DFT results

At the r²SCAN level, CuSn (P6/mmm) shows a density of 7.913 g/cc, an average nearest-neighbor distance ⟨d$_{NN}$⟩ of 2.715 angstrom, an a of 5.375 angstrom, a c-axis length of 4.585 angstrom and a first-shell ⟨d⟩ at the Sn site of 2.832 angstrom. According to r²SCAN, CaScGe$_{2}$ (Amm2) has a density of 4.430 g/cc, an average nearest-neighbor distance ⟨d$_{NN}$⟩ of 2.736 angstrom, an a of 3.850 angstrom, a b-axis length of 4.253 angstrom, a c-axis length of 10.54 angstrom and a mean Ca-site bond distance (CN = 7) of 3.010 angstrom. At the r2SCAN+D3(BJ) level, In2Bi2Te5 (P-3m1) shows a density of 7.302 g/cc, an average nearest-neighbor distance ⟨d$_{NN}$⟩ of 3.076 angstrom, an a of 4.392 angstrom, a c-axis length of 17.50 angstrom and a first-shell ⟨d⟩ at the Te site of 3.130 angstrom. At the r2SCAN+rVV10 level, GaAl$_{3}$N$_{3}$P (P3m1) shows a density of 3.491 g/cc, an average nearest-neighbor distance ⟨d$_{NN}$⟩ of 1.948 angstrom, an a of 3.035 angstrom, a c-axis length of 13.34 angstrom and a mean P-site bond distance (CN = 7) of 2.947 angstrom. According to GGA-PBEsol, LiAgPtSn (F$\bar{4}$3m) has a density of 10.89 g/cc, an average nearest-neighbor distance ⟨d$_{NN}$⟩ of 2.768 angstrom, an a of 6.393 angstrom and a mean Ag-site bond distance (CN = 8) of 2.768 angstrom. According to r²SCAN, Ti$_{2}$Ru (P$\bar{3}$m1) has a density of 7.159 g/cc, an average nearest-neighbor distance ⟨d$_{NN}$⟩ of 2.683 angstrom, an a of 4.405 angstrom, a c-axis length of 5.432 angstrom and a mean Ti-site bond distance (CN = 8) of 2.709 angstrom. At the r²SCAN level, Zn$_{3}$HgS$_{3}$Te (Pmm2) shows a density of 5.581 g/cc, an average nearest-neighbor distance ⟨d$_{NN}$⟩ of 2.418 angstrom, an a of 4.000 angstrom, a b-axis length of 4.043 angstrom, a c-axis length of 11.41 angstrom and a mean Zn-site bond distance (CN = 4) of 2.407 angstrom. At the r²SCAN level, Pt$_{3}$Sn$_{2}$S$_{2}$ (R$\bar{3}$m) shows a density of 10.30 g/cc, an average nearest-neighbor distance ⟨d$_{NN}$⟩ of 2.462 angstrom, an a of 6.172 angstrom, a c-axis length of 13.01 angstrom and a mean Pt-site bond distance (CN = 2) of 2.314 angstrom. At the r²SCAN level, In$_{2}$AlGaAs$_{2}$Sb$_{2}$ (Pm) shows a density of 5.213 g/cc, an average nearest-neighbor distance ⟨d$_{NN}$⟩ of 2.579 angstrom, an a of 6.126 angstrom, a b-axis length of 4.318 angstrom, a c-axis length of 8.665 angstrom and a β angle of the conventional unit cell of 90.01 deg. According to r²SCAN, SbGa3P3As (R3m) has a density of 4.481 g/cc, an average nearest-neighbor distance ⟨d$_{NN}$⟩ of 2.418 angstrom, an a of 3.874 angstrom, a c-axis length of 42.67 angstrom and a mean Sb-site bond distance (CN = 4) of 2.816 angstrom. According to GGA-PBEsol, Li$_{12}$BiSb$_{3}$ (Pm$\bar{3}$m) has a density of 3.924 g/cc, an average nearest-neighbor distance ⟨d$_{NN}$⟩ of 2.815 angstrom, an a of 6.528 angstrom, an average distance from Sb to its 8 nearest neighbors of 2.819 angstrom and an average distance from Bi to its 8 nearest neighbors of 2.852 angstrom. At the r²SCAN level, CuAu-type CuInSe$_{2}$ shows a density of 5.677 g/cc, an average nearest-neighbor distance ⟨d$_{NN}$⟩ of 2.474 angstrom, an a of 4.126 angstrom, a c-axis length of 5.778 angstrom and a minimum distance from Cu to any other atom of 2.425 angstrom. In the lab, CuInSe2 (chalcopyrite, I-42d) shows a density of 5.77 g/cm³.